Compound & System & Functional & Remark & Result \\
\hline
initially bare monoclinic HfO2(-111), after replacing 5.3 O per nm² by 2 Br each & 1.31 nm² cell & r2SCAN+rVV10 & a rebuilt layer, which a real surface needn't reach; from a provisional projection & mean Hf–O back-bond ICOHP on the unmodified surface (bonds that stay intact, surface Hf later lifted and bonded to 4 added Br) -4.29 eV; average ICOHP(Hf–O) after modification over the back bonds that remain intact for a lifted surface Hf bound to 4 added Br -7.50 eV \\
amorphous InGaZnO4 with 7.7 HBr nm⁻² adsorbed on the clean surface & 1.16 nm² supercell & r2SCAN+rVV10 & a rebuilt layer, which a real surface needn't reach; from a provisional projection; one patch of a glass that a learned potential made & mean In–O back-bond ICOHP on the unmodified surface (bonds that stay intact, surface In later lifted and bonded to 3 added Br) -5.23 eV; average ICOHP(In–O) after modification over the back bonds that remain intact for a lifted surface In bound to 3 added Br -3.56 eV \\